{"compound": "O on C's site near the interface of nitrided SiO2 on the polar faces of 4H-SiC", "system": "nitrided SiO2/4H-SiC interface 1 (Si face, (0001)), 3.3 Å into the 4H-SiC", "method": "hybrid DFT (HSE06)", "remark": "one site in one model; this method missed its lab check", "(+2/+1) charge transition level above the VBM of 4H-SiC [eV]": 1.88, "(+1/0) charge transition level above the VBM of 4H-SiC [eV]": 2.30}